We ran HSE06-D3(BJ)//r2SCAN+rVV10 on the etch step (*O)2SiCl2 + HCl(g) + H2O(g) → (*O)SiCl3 + *OH + H2O(g) (HCl breaking the Si-O back bond, with H2O as the proton's relay; once the site has reacted with 1 HCl) on chlorine-covered α-cristobalite SiO2(101) at 4.9 Cl atoms/nm² (1.63 nm² supercell) and found that its vacuum-referenced energy of the slab's lowest unoccupied state after reaction and desorption of any volatile product is -1.52 eV.
We ran r2SCAN+rVV10 on the etch step (*Ge)SiH2(OH) + H2O(g) → *GeH + SiH2(OH)2(g) (H2O breaking the last Si-Ge back bond) on Ge(111) with a single hydrogen atom chemisorbed on each first-layer germanium atom (1.25 nm² supercell) (remark: its k-points omit Γ, so the gap may be too wide) and found that its vacuum-referenced energy of the slab's lowest unoccupied state after reaction and desorption of any volatile product is -3.20 eV.
We ran HSE06-D3(BJ)//r2SCAN+rVV10 on the reaction Si-H* + Ta(NMe2)5 → Si-NMe2* + TaH(NMe2)4 (ligand's swap with surface hydrogen) on hydrogen-passivated Si(100)-2×1 surface with one H bonded to each dimer Si atom (1.18 nm² surface cell) (remark: its k-points omit Γ, so the gap may be too wide) and found that its E_LUMO − E_vac of the slab after reaction, with any gaseous byproduct removed is -3.12 eV.